Calculated properties

## gaseous MgCp(tBu)⁺, doublet, cation of: (tert-butyl)(cyclopentadienyl)magnesium
ωB97X-D3(BJ) results
Hirshfeld charge on the Mg atom: 0.61 e
Hirshfeld charge on the cyclopentadienyl ligand: -0.06 e
Hirshfeld charge on the tert-butyl ligand: 0.45 e
Hirshfeld spin population on the Mg atom: 0.10
Hirshfeld spin population on the cyclopentadienyl ligand: 0.01
Hirshfeld spin population on the tert-butyl ligand: 0.89